Simulation summary

RuCo3CuAl3 (P4mm, tetragonal) / r²SCAN / mean density of states in a window of roughly ±0.4 eV centred on EF 0.560 states/eV per atom / spin polarization P close to the Fermi level -38.70 % / max. atomic spin moment ms 2.002 μB
Rh3Pt (I4/mmm, tetragonal), neutral oxygen interstitial, 32-atom cell / r²SCAN+D3(BJ) / mean density of states in a window of roughly ±0.4 eV centred on EF 1.344 states/eV per atom
HfVMo14 (Cmmm, orthorhombic), neutral molybdenum vacancy (site 2 of 6), 32-atom cell / r²SCAN+D3(BJ)-ATM / mean density of states in a window of roughly ±0.4 eV centred on EF 0.637 states/eV per atom
Ge6Si5C (Pm, monoclinic) / PBEsol / mean density of states in a window of roughly ±0.4 eV centred on EF 0.083 states/eV per atom
D022 niobium trialuminide, cadmium replacing aluminum (site 2 of 2), 1 in 27 / HSE06 / mean density of states in a window of roughly ±0.4 eV centred on EF 0.178 states/eV per atom
Ir3Ni4 (I4/mmm) / rev-vdW-DF2 / mean density of states in a window of roughly ±0.4 eV centred on EF 1.525 states/eV per atom
Ta6NbWC8 (Immm, orthorhombic) / PBEsol / mean density of states in a window of roughly ±0.4 eV centred on EF 0.333 states/eV per atom
Mg5Y3 (Cmmm, orthorhombic), neutral magnesium vacancy (site 2 of 3), 32-atom cell / r²SCAN / mean density of states in a window of roughly ±0.4 eV centred on EF 0.823 states/eV per atom
MgScCo4B4 (P4/mmm, tetragonal), neutral boron vacancy (site 1 of 2), 40-atom cell / TM (remark: doubtful: the average over energy may be far from the value at the Fermi level itself, and can even change the other way) / mean density of states in a window of roughly ±0.4 eV centred on EF 0.458 states/eV per atom
Zr3TaSe7Te (Cm, monoclinic) / rVV10 / mean density of states in a window of roughly ±0.4 eV centred on EF 0.362 states/eV per atom
Ni3AgCu4 (Pmm2), neutral Ni-on-Ag antisite, 32-atom cell / PBEsol / mean density of states in a window of roughly ±0.4 eV centred on EF 1.115 states/eV per atom / spin polarization P close to the Fermi level -12.25 % / total spin magnetic moment of the cell 1.611 μB / max. atomic spin moment ms 0.175 μB
ZrW2MoSe3S5 (Pm, monoclinic) / LDA / mean density of states in a window of roughly ±0.4 eV centred on EF 0.303 states/eV per atom